DFT results

Within ωB97M-V//ωB97X-D3(BJ), the gas-phase dissociation WO(NH2)⁻ → WO + NH2⁻ (remark: not checked against measurements; a ground state's spin is unsure) is found to have a ΔE_diss(0 K) of 4.51 eV. bond cleavage in isolated MnH(CO)4⁻ giving MnH(CO)3⁻ + CO was studied in ωB97M-V//ωB97X-D3(BJ) (remark: not checked against measurements; the double hybrid and the other functionals disagree; far from the other functionals; spin-contaminated), where its ΔE_diss(0 K) equals 1.83 eV. the gas-phase dissociation EtCOMe⁺ → CH3CH2CO + CH3⁺ (parent molecule: 2-butanone) was studied in ωB97M-V//ωB97X-D3(BJ) (remark: not checked against measurements), where its ΔE_diss(0 K) equals 3.95 eV. Within ωB97M-V//ωB97X-D3(BJ), the gas-phase dissociation AsH(NMe2)⁻ → AsH + NMe2⁻ (remark: not checked against measurements) is found to have a ΔE_diss(0 K) of 2.80 eV. Within ωB97M-V//ωB97X-D3(BJ), the gas-phase dissociation GeH3(tBu)⁺ → GeH2(tBu)⁺ + H (remark: not checked against measurements) is found to have a ΔE_diss(0 K) of 1.84 eV. Within ωB97M-V//ωB97X-D3(BJ), the gas-phase dissociation ZnEt2(OH2)⁻ (in loosely held pieces) → ZnEt(OH2) + C2H5⁻ (remark: not checked against measurements; the ion is at best metastable; a dipole-bound anion wouldn't show in this basis) is found to have a ΔE_diss(0 K) of 2.79 eV. the fragmentation of gaseous ScF⁺ to Sc⁺ and neutral F was studied in ωB97M-V//ωB97X-D3(BJ) (remark: not checked against measurements), where its ΔE_diss(0 K) equals 6.12 eV. Within ωB97M-V//ωB97X-D3(BJ), the gas-phase dissociation Ti(NH2)(NMe2)2⁻ → Ti(NH2)(NMe2)⁻ + NMe2 (remark: not checked against measurements; a ground state's spin is unsure; the ion is at best metastable) is found to have a ΔE_diss(0 K) of 3.11 eV. Within ωB97M-V//ωB97X-D3(BJ), the gas-phase dissociation Ta(NtBu)(NEtMe)2⁺ (rearranged) → Ta(NEtMe)2 + NtBu⁺ (rearranged) (remark: not checked against measurements) is found to have a ΔE_diss(0 K) of 6.13 eV. Within ωB97M-V//ωB97X-D3(BJ), the gas-phase dissociation Ir(MeCp)(CO)⁺ → Ir(CO) + MeCp⁺ (remark: not checked against measurements; a ground state's spin is unsure) is found to have a ΔE_diss(0 K) of 4.47 eV. the gas-phase dissociation GeH3(NiPr2)⁺ → GeH2(NiPr2)⁺ + H was studied in ωB97M-V//ωB97X-D3(BJ) (remark: not checked against measurements), where its ΔE_diss(0 K) equals 2.15 eV. Within ωB97M-V//ωB97X-D3(BJ), the gas-phase dissociation AlCl3(OH2)⁻ (in loosely held pieces) → AlCl2(OH2)⁻ (as loosely held pieces) + Cl (remark: not checked against measurements) is found to have a ΔE_diss(0 K) of 4.09 eV. the gas-phase dissociation W(SiMe3)F5⁺ (rearranged) → WF5 + SiMe3⁺ was studied in ωB97M-V//ωB97X-D3(BJ) (remark: not checked against measurements), where its ΔE_diss(0 K) equals 1.33 eV. Within ωB97M-V//ωB97X-D3(BJ), the gas-phase dissociation SiCpH2⁻ (rearranged) → SiH2 + Cp⁻ (remark: not checked against measurements) is found to have a ΔE_diss(0 K) of 1.79 eV. the gas-phase dissociation AsMe⁻ → As + CH3⁻ was studied in ωB97M-V//ωB97X-D3(BJ) (remark: not checked against measurements), where its ΔE_diss(0 K) equals 3.07 eV. Within ωB97M-V//ωB97X-D3(BJ), the gas-phase dissociation RuH2(PF3)2⁺ (rearranged) → RuH2(PF3) + PF3⁺ (remark: not checked against measurements) is found to have a ΔE_diss(0 K) of 4.84 eV. the gas-phase reaction ReO(OH)⁻ → ReO + OH⁻ was studied in ωB97M-V//ωB97X-D3(BJ) (remark: not checked against measurements; a ground state's spin is unsure; lacks the spin-orbit correction), where its ΔE_diss(0 K) equals 4.90 eV. OsI2⁻(g) → OsI(g) + I⁻(g) was studied in ωB97M-V//ωB97X-D3(BJ) (remark: not checked against measurements; includes a large, rough spin-orbit shift), where its ΔE_diss(0 K) equals 2.86 eV. the reaction FeCl(CO)3⁺(g) → FeCl(CO)2⁺(g) + CO(g) was studied in ωB97M-V//ωB97X-D3(BJ) (remark: not checked against measurements; far from the other functionals), where its ΔE_diss(0 K) equals 0.80 eV. ReBr4⁻(g) → ReBr3⁻(g) + Br(g) was studied in ωB97M-V//ωB97X-D3(BJ) (remark: not checked against measurements), where its ΔE_diss(0 K) equals 3.51 eV. the gas-phase dissociation nBuSH⁻ (in loosely held pieces) → nPr + CH2SH⁻ (parent molecule: 1-butanethiol) was studied in ωB97M-V//ωB97X-D3(BJ) (remark: not checked against measurements; the ion is at best metastable), where its ΔE_diss(0 K) equals 2.34 eV. Within ωB97M-V//ωB97X-D3(BJ), the gas-phase dissociation SbHF⁺ → SbF⁺ + H (remark: not checked against measurements) is found to have a ΔE_diss(0 K) of 2.46 eV. Within ωB97M-V//ωB97X-D3(BJ), MoCl5(NCO)⁻(g) → MoCl4(NCO)⁻(g) + Cl(g) (remark: not checked against measurements; far from the other functionals) is found to have a ΔE_diss(0 K) of 1.75 eV. the gas-phase fragmentation of precursor ion [Bi(SiH3)]⁻ to product ion [SiH3]⁻ by neutral loss of Bi was studied in ωB97M-V//ωB97X-D3(BJ) (remark: not checked against measurements), where its ΔE_diss(0 K) equals 2.24 eV.